δ-HfN(110), 6.4 Å thick film
functional: PBEsol
surface energy: 3.09 J/m2

trigonal ZrHf2S3Se3 (P3m1, trigonal), S-site Sb (site 3 of 3), 1 out of 12
functional: PBE+D3(BJ)
remark: doubtful
net spin moment of the cell: 0.336 μB
largest spin moment on one atom: 0.056 μB

hexagonal AgPtSr2As2 (P-6m2, hexagonal), neutral Ag-on-As antisite (next to 3 Ag), supercell of 24 atoms
functional: PBE
remark: doubtful: the average over energy may be far from the value at the Fermi level itself, and can even change the other way
density of states within about 0.4 eV of the Fermi level: 0.284 states/eV per atom

monoclinic GeSi5N8 (Pm, monoclinic), N-site O (site 5 of 8), 1 out of 16
functional: PBEsol
lattice constant a: 7.700 Å
lattice constant b: 2.951 Å
lattice constant c: 7.733 Å
mean distance from the doped site to its 3 nearest neighbours: 1.835 Å
change in volume per atom: 1.128 %

rhombohedral AlGaP2 (R3m, rhombohedral)
functional: PBE
shear modulus (Hill average): 49.24 GPa
Young's modulus (Hill average): 122.6 GPa
elastic constant C11: 155.1 GPa
elastic constant C12: 48.08 GPa
elastic constant C13: 37.90 GPa
elastic constant C33: 163.3 GPa

CoZnTe2 (R3m)
functional: MACE-MPA-0 (machine-learned potential)
bulk modulus: 41 GPa

trigonal SnGe3 (P3m1, trigonal), neutral vacancy on the Sn sublattice (next to 1 Ge and 3 Sn), supercell of 36 atoms
functional: PBEsol
density of states within about 0.4 eV of the Fermi level: 0.220 states/eV per atom

trigonal Mo2W(11-20) (P-3m1, trigonal), 6.7 Å thick film
functional: PBE
calculated band gap: 0.00 eV

hexagonal Al2CO(11-20) (P-6m2, hexagonal), 3.4 Å thick film
functional: HSE06@PBE
electron affinity: 2.95 eV

monoclinic TiHfSi4 (C2/m, monoclinic)
functional: PBE
volume: 15.4 Å³/atom

tetragonal Fe2B(101) (I4/mcm, tetragonal), 6.3 Å thick film
functional: LDA
density of states within about 0.2 eV of the Fermi level: 1.036 states/eV per atom
spin polarisation near the Fermi level: -12.52 %
largest spin moment on one atom: 2.229 μB

cubic Ta3HfC4 (Pm-3m, cubic), C-site N (next to 2 Hf and 4 Ta), 1 out of 16
functional: PBE
remark: doubtful
substitution energy: -1.18 eV